Calculated properties

formula & case & theory & remark & specific resistance added to the clean boundary's [fΩ m²] & specific resistance [fΩ m²] & mean electron reflection probability [%] & Landauer conductance per area [×10¹⁵ S/m²] \\
\hline
Σ7 (321) symmetric tilt boundary about [$\bar{1}$11] in CsCl-type RuAl with tungsten in place of aluminum & number of solute atoms per unit GB area = 3.0 nm⁻² & PBEsol + Landauer transport & the same calculation in r2SCAN missed its lab check on pure metals' clean boundaries; the solute hardly binds there; the solute's site lies off the boundary plane; may not be converged & 0.71 & 1.78 & 70.9 & 0.3987 \\
O-decorated Σ3 (112)[1$\bar{1}$0] coherent twin boundary of bcc W & interstitially segregated, 2.71 solute atoms per square nanometre & r²SCAN + Landauer transport & this method missed its lab check on pure metals' clean boundaries; may not be converged & 0.21 & 1.20 & 50.2 & 0.4168 \\
C54 TiSi$_2$ (113) twin boundary with Ni substituting for Ti & 2.79 solutes/nm², a < b < c setting & LAK + Landauer transport & the same calculation in r2SCAN missed its lab check on pure metals' clean boundaries; the solute changed the boundary's structure; may not be converged & 0.060 & 1.72 & 50.9 & 0.2966 \\
Cu substituted on the Co site at the CoSi$_2$ (fluorite) Σ9 (221)[1$\bar{1}$0] symmetric tilt boundary & number of solute atoms per unit GB area = 0.79 nm⁻² & LAK + Landauer transport & the same calculation in r2SCAN missed its lab check on pure metals' clean boundaries; may not be converged & 0.060 & 2.11 & 63.0 & 0.2981 \\
Sn at the Σ7 (321)[-111] symmetric tilt grain boundary in fcc Ir & substituting for Ir, 3.62 solute atoms per nm² & LAK + Landauer transport & the same calculation in r2SCAN missed its lab check on pure metals' clean boundaries; may not be converged & 0.156 & 0.973 & 65.8 & 0.6760 \\
Al at the Σ19 (331)[1-10] symmetric tilt grain boundary in fcc Cu & substituting for Cu, 0.9 solute atoms per nm² & r²SCAN + Landauer transport & this method missed its lab check on pure metals' clean boundaries; may not be converged & 0.012 & 0.266 & 23.5 & 0.8842 \\
Ni at the Σ9 (221)[1$\bar{1}$0] symmetric tilt boundary in body-centred cubic Mo & substituted for Mo, areal solute concentration 1.12 atoms/nm² & r²SCAN + Landauer transport & this method missed its lab check on pure metals' clean boundaries; may not be converged & -0.052 & 0.842 & 50.2 & 0.5959 \\
Σ9(221)[1$\bar{1}$0] STGB in CsCl-type NiAl with Ta substituted for Ni & number of solute atoms per unit GB area = 1.35 nm⁻² & PBEsol + Landauer transport & the same calculation in r2SCAN missed its lab check on pure metals' clean boundaries; a lower structure may exist; may not be converged & 0.070 & 1.13 & 54.6 & 0.4836 \\